Calculated properties

| Crystal | System | Functional | Remark | ε(0/-2) − E_VBM, 4H-SiC [eV] |
|---|---|---|---|---|
| O vacancy with added 2 F near the interface of SiO2 on the polar faces of 4H-SiC | 0.7 Å into a-SiO2 from interface 2, SiO2/4H-SiC(000-1) (C face) | HSE06 hybrid DFT | one site in one model; its depth differs with its charge; this method missed its lab check | 2.59 |